GGA-PBE gives a sheet of C (+3% uniaxial strain along a shortest lattice vector, other dimensions held) (remark: without LO-TO splitting) a maximum zone-center phonon frequency (no LO-TO splitting) of 1502 cm^-1.

GGA-PBE predicts that Ni2Co3Si10 (I4/mmm) (-2.4% biaxial strain parallel to (110)) has an atomic volume of 12.7 Å³ per atom.